Computed values

Task: estimate the BLYP+D3(BJ) result for Al2GaInO6 in R3, #146 (ε_biax = +3% in the (0001) plane, all other strains zero).
Answer: theoretical lowest direct bandgap 2.561 eV

Task: estimate the LAK result for AlC2W3 in P6_3/mmc, #194.
Answer: DOS near EF (about ±0.4 eV) 0.636 states/eV per atom